L12 Ni3Sn, Cr substituting for Sn, 1 in 8 by GGA-PBEsol => substitutional energy 1.2 eV
ordered Mg0.5Cd0.5Te (R3m), Ga substituting for Mg (site 1 of 2), 1 in 8 by HSE => theoretical ε(lowest unoccupied) − ε(highest occupied) 0.000 eV
CoO2Pt (R-3m), Ni substituting for Co, 25% Ni by PBEsol+SOC => total spin moment ms of the cell 1.313 μB, largest local magnetic moment (spin contribution) 0.935 μB, maximum magnitude of the site-projected orbital moment 0.066 μB
As2BaCaZn(1 1 0) (Cmc21), 8.4 Å film by HSEsol => EA 1.7 eV
Sc2Pt3Al (R-3m), neutral O interstitial, 24-atom cell by HSE03 => DOS within ~0.4 eV of EF 0.355 states/eV per atom
GaN6Sc5 (C2/m), Zr substituting for Sc (site 2 of 3), 1 in 15 by r²SCAN => substitutional energy 0.2 eV
BiSe4Te (P2/m), two-dimensional crystal, 1 layer by DFT-LDA => cleaving energy 0.3 J/m²
CdS5SeZn5 (Cm), neutral native S interstitial, 36-atom cell, from the pure elements by r²SCAN => formation enthalpy 1.8 eV